Crystal & Space group & Theory & Energy of formation [eV per atom] & experimental value \\
\hline
Fe$_5$Ca$_3$O$_{12}$ & #146 & r²SCAN+U & -2.0 & - \\
BiNi$_2$Y$_5$ & #140 & r2SCAN meta-GGA & -0.5 & - \\
Zn$_{11}$Ir$_6$Ce$_2$ & #166 & DFT (PBE) & -0.4 & - \\
LiOH·H$_2$O & #12 & r²SCAN+rVV10 & -1.4 & formation enthalpy = -188.77 kcal/mol for LiOH(H2O), or -1.3643 eV/atom (single crystal, 298 K) \\
lanthanum(III) fluoride (LaF$_3$) & #139 & r2SCAN meta-GGA & -4.4 & LaF3 (P-3c1): formation enthalpy = -1732 kJ/mol \\
caesium tetrachloropalladate(II) (Cs$_2$PdCl$_4$) & #12 & HSEsol & -1.6 & - \\
MoNiSi & P-62m & r2SCAN meta-GGA & -0.5 & - \\
Al3Cr3P2Te6 & R-3m & r2SCAN meta-GGA & -0.4 & - \\